Simulation summary

## hydroxylated monoclinic HfO2(-111), with 2.3 terminal OH and 2.3 bridging OH per nm², surface O atom (bonded to Hf, and to Hf of the adsorbate; accepting an H bond from O; level with the adsorbate-free surface's top heavy atom) beside the adsorbed product of the step O-H* + HfCp(NMe2)3 → O-Hf(NMe2)3* + CpH, coverage 0.76 per nm²
r2SCAN on r2SCAN+rVV10 geometries results
remark: the product may have lower forms
ground-state QTAIM charge of O: -1.24 e
q_Bader(O) with the core hole (hole charge included): -0.75 e

## dried amorphous SiO2, with strained, exposed Si and 1.4 free OH per nm², surface O atom (bonded to H and Si; 0.3 Å below the surface's top heavy atom; one of 2 alike)
r2SCAN on r2SCAN+rVV10 geometries results
remark: one small patch, and a learned potential made the glass; the surface is metastable, as it has a lower form
ground-state QTAIM charge of O: -1.46 e
q_Bader(O) with the core hole (hole charge included): -0.84 e

## GaInO4Zn [P2/m, no. 10], Sn–Al complex (SnGa–AlGa), Ga and Zn ordered in rows, charge +1, atom: O with 1 Al at 1.83 Å, 1 Sn at 1.99 Å and 1 Zn at 2.03 Å, 1.8 Å from the defect
r2SCAN results
O Bader charge q (ground state): -1.41 e
Bader charge difference Δq of O (defective minus pristine crystal): -0.11 e

## monoclinic O2Zr [P2_1/c, no. 14], O–H complex (O(i)–H(i)), charge -1, atom: O with 3 Zr at 2.09 to 2.14 Å and 3 O at 2.32 to 2.63 Å, 2.3 Å from the defect
r2SCAN results
O Bader charge q (ground state): -1.28 e
Bader charge difference Δq of O (defective minus pristine crystal): 0.02 e

## hydroxylated w-ZnO(0001) with a bridging OH coverage of 5.6 nm⁻², surface O atom (bonded to H and 2 Zn; accepting an H bond from N; 0.3 Å above the adsorbate-free surface's top heavy atom; one of 2 alike) beside intact adsorbed aniline, adsorbed at a surface density of 0.92 × 10¹⁴ per cm²
r2SCAN on r2SCAN+rVV10 geometries results
remark: the slab has an unscreened polarization field; a bond of the surface opens
ground-state QTAIM charge of O: -1.27 e
q_Bader(O) with the core hole (hole charge included): -0.83 e

## bare, unpassivated (0001) surface of the α polymorph of Al2O3, O atom (bonded to C, and to Al of the surface) of intact adsorbed CF3COOH, adsorbed at a surface density of 0.73 × 10¹⁴ per cm²
r2SCAN on r2SCAN+rVV10 geometries results
remark: at best metastable, as a reacted form is lower; a bond of the surface opens
ground-state QTAIM charge of O: -1.33 e
q_Bader(O) with the core hole (hole charge included): -0.74 e
ΔN_Bader of the adsorbate (core-hole state minus ground state, overestimates charge transfer): 0.24